First-principles data

reaction Ni(tmeda)Cl* + AlH(CH3)2Cl* → NiH(tmeda)Cl* + Al(CH3)2Cl* on Al-terminated NiAl(100), tmeda: tetramethylethylenediamine | harmonic transition-state theory on optB88-vdW//rev-vdW-DF2 (remark: the same calculation in rev-vdW-DF2 missed its lab check on barriers; a bond is so stretched that an adsorbate may be little more than its pieces; the barrier may be far too high, as the path may not begin at the reactant's lowest pose; no saddle, as the path falls straight to the products) | log10 of the forward rate constant in s⁻¹ (200 °C, per site at unit coverages): 6.8 | log10 of the forward rate constant in s⁻¹ (300 °C, per site at unit coverages): 7.6 | log10 of the forward rate constant in s⁻¹ (400 °C, per site at unit coverages): 8.3
HfO2 (space group Pca21), Mg on Hf's site next to Ti on Hf's site, charge -1, spin 1/2, about C1 symmetry, nucleus: O with 1 Mg at 2.08 Å and 2 Hf at 2.24 to 2.25 Å, with the most spin | HSE06 hybrid DFT (remark: this charge is never the stable one; the electron may be partly the host's own) | principal ¹⁷O hyperfine value (smallest in size): 77.4 MHz | principal ¹⁷O hyperfine value (middle in size): 78.8 MHz | principal ¹⁷O hyperfine value (largest in size): -300 MHz | core-polarization part of the isotropic ¹⁷O hyperfine coupling: 107 MHz
V_N–2H complex near the interface of Si<sub>3</sub>N<sub>4</sub> on the polar GaN faces, a-Si<sub>3</sub>N<sub>4</sub>/GaN(0001) Ga-face, interface 1, 1.5 Å into the a-Si<sub>3</sub>N<sub>4</sub> | HSE06 hybrid DFT (remark: one site in one model; the defect moves or rebonds away from this site; the passivant doesn't stay bonded at the defect; not checked against measurements) | binding energy (positive if bound) relative to 2 separate atoms of interstitial H 1.8 Å into the amorphous Si3N4 (Fermi level at the VBM of GaN): -3.54 eV
As<sub>2</sub>Se<sub>3</sub> in the amorphous state, one CO molecule, closest guest–host pair O···As at 2.96 Å, in one cell's bottleneck centred 1.31 Å from the nearest atom of the glass without the guest | transition-state theory on r2SCAN+rVV10 (remark: not checked against measurements; a learned potential made the glass; a lower path may be missing; uncertain by an order of magnitude or more; a real film may be far more permeable) | log10 of the permeability in mol/(m s Pa) (that cell's, dilute gas, 25 °C): -30.2 | log10 of the permeability in mol/(m s Pa) (that cell's, dilute gas, 200 °C): -24.7 | log10 of the permeability in mol/(m s Pa) (that cell's, dilute gas, 400 °C): -21.9
Si-N cleavage by F⁻(aq) + NH<sub>4</sub>⁺(aq) in Si(NH<sub>2</sub>)F<sub>2</sub>-N(SiH<sub>3</sub>)<sub>2</sub> (SiN cluster model), associative route in 1 M pre-associated etchant with 3 extra explicit solvent waters | ωB97M-V/SMD//B3LYP-D4 (remark: this method missed its lab check; probably overstates the barrier, as another protonated group would leave first; counts from a minimum that may not be reached; ωB97M-V's Si-N barriers are far below those from measured etch rates) | gas-phase electronic part of the Gibbs energy barrier at 25 °C: 40.4 kJ/mol | continuum solvation part of the Gibbs energy barrier at 25 °C: 6.7 kJ/mol | zero-point part of the Gibbs energy barrier at 25 °C: 0.5 kJ/mol | thermal enthalpy part of the Gibbs energy barrier at 25 °C: 1.8 kJ/mol | entropic (-TΔS) part of the Gibbs energy barrier at 25 °C: -5.5 kJ/mol
magnesia, point defect H<sub>i</sub>, net spin moment: 0 μB for charge +1, 1 μB for charge 0 | HSE06 + one-dimensional multiphonon theory (remark: one charge is never the lowest (negative U); one vibration describes it poorly; from an extrapolated curve; other routes probably dominate; such values missed their lab check badly, and real capture can be far faster) | direct multiphonon capture cross-section at 300 K (electron capture at charge +1): 2.7e-19 cm² | direct multiphonon capture cross-section at 150 K (electron capture at charge +1): 1.3e-19 cm² | direct multiphonon capture cross-section at 450 K (electron capture at charge +1): 3e-18 cm² | direct multiphonon capture coefficient at 300 K (electron capture at charge +1): 5.2e-12 cm³/s | activation energy of the capture cross-section near 300 K (electron capture at charge +1): 0.12 eV
dimerized Ge(100)-(2×1), θ(H) = 1 ML, one H on every dimer atom, reaction Ge-H* + AlCl3 → Ge-AlCl2* + HCl (ligand exchange on a hydrogen-ended surface), 1.28 nm² surface cell | r2SCAN+rVV10 (remark: not checked against measurements; other bonds change too) | reaction energy (from the separated reactants to the separated products): 0.77 eV | reaction energy (from the separated reactants to the adsorbed products, before desorption): 0.14 eV | desorption energy of the gaseous product: 0.63 eV
CH2 adsorbed on Si-terminated CoSi2(111) precovered with 5.4 N per nm², 1.12 nm² cell | rev-vdW-DF2 (remark: this method missed its lab check on clean surfaces; the surface itself rearranges; the layer rearranges into a lower form than its reference; may include a further rebuilding of the surface; the layer is metastable) | formation energy (against CH4(g) and H2(g)): 0.78 eV | change in adsorption energy from the clean surface (positive if weaker): -0.01 eV
fluorine substituting for oxygen in amorphous InGaZnO<sub>4</sub> generated with a cooling rate of 3 K/ps, on a threefold-coordinated O site with Ga neighbors at 1.89, 1.89 and 1.92 Å in the pristine host | DD-PBE0 (remark: a learned potential made the glass; not checked against measurements; one site in one model; includes a lasting rearrangement of the glass) | Fermi level, counted upwards from the conduction band minimum, at which the ion takes two electrons and parts into a neutral O vacancy and a distant ion (charge +1): 0.54 eV
gaseous TeCl(OSiMe3), name: chloro(trimethylsiloxo)tellurium | ωB97X-D3(BJ) | Te-Cl distance: 2.322 Å | Te-O distance: 1.921 Å | Cl-Te-O angle: 98 degrees
O out-diffusion at the Ni/Si-terminated NiSi(010) surface, lattice axes b < a < c, O coverage 5.2 nm⁻² (3 atoms per cell), most weakly bound adatom moved from its most stable site up to 2.15 Å deep to its most stable surface site, other adatoms remaining on the surface | rev-vdW-DF2 + harmonic transition-state theory (remark: not checked against measurements; a whole plane shifted sideways, so it may depend on the slab's size; metastable, as a structure with a displaced host atom lies lower; a lower route may have been missed) | log10 of the rate constant in s⁻¹ (200 °C): 9.4 | log10 of the rate constant in s⁻¹ (300 °C): 10.1 | log10 of the rate constant in s⁻¹ (400 °C): 10.5
platinum (space group Fm-3m, no. 225), suspended (111)-oriented film, 0.68 nm in thickness,, slab of 3 atomic layers, ordered O adlayer (7.5 atoms/nm²) on the top surface | RPBE on rescaled PBEsol geometries (remark: this method missed its lab check on elements' work functions) | work function (mean of the top and bottom faces): 5.77 eV
sapphire (aluminum oxide), (H<sub>i</sub> + Zn<sub>Al</sub>) complex, charge -1, spin 1/2, about C3 symmetry, nucleus: Al with 6 O at 1.85 to 1.98 Å, 3.68 Å from the atom with the most spin, mean of 3 alike | DD-PBE0 on HSE06 geometries (remark: this charge is never the stable one) | quadrupole coupling eQVzz/h of ²⁷Al: 2.10 MHz | net spin on the atom (in its Voronoi cell): 0.002 electrons
amorphous indium-zinc oxide (5:1 In:Zn), In atom (bonded to 5 O; 2.63 Å from the defect) at two interstitial H from a split H2 (charge 0; as one H on metal and a hydroxyl; the metals nearest to either H are In at 1.8 Å, Zn at 2.3 Å, In at 2.6 Å, In at 2.8 Å and In at 3.2 Å) | LAK on r2SCAN geometries (remark: such values missed their lab check, which had only other elements; a learned potential made the glass) | quadrupole coupling C_Q of ¹¹⁵In: 210 MHz
amorphous In-Ga-Zn-O (In:Ga:Zn = 1:3:2), In atom (with a share of the trapped electrons; neighbours O at 2.23, 2.24, 2.25, 2.25 and 2.46 Å; nearest metal Ga at 2.57 Å; 3.62 Å from the defect) at interstitial H (charge -1; as a hydroxyl; nearest metals Ga at 2.3 Å, Zn at 2.4 Å, Zn at 2.7 Å, In at 2.8 Å and Ga at 2.8 Å) | HSE06 ΔSCF on r2SCAN geometries (remark: not checked against measurements; a learned potential made the glass; metals trap two of the electrons, and in HSE06 such forms are almost never as stable as charge +1; includes a lasting rearrangement of the glass; without the cell's charged background, about 0.2 eV higher per unit of positive charge) | core-level In 3d binding-energy shift (relative to its element's mean in the defect-free film): -0.04 eV
clean (11-20) surface of AlN, reaction B(C2H5)3(g) → B(C2H5)2* + C2H5* (dissociative adsorption; B(C2H5)2 goes to the N atom and C2H5 to the Al atom) at two bonded surface atoms (bare Al and bare N), 1.07 nm² supercell | RPBE//r2SCAN+rVV10 (remark: not checked against measurements) | adsorption energy before reaction (negative if bound): -0.23 eV | reaction energy (from the separated reactants to the product): -0.38 eV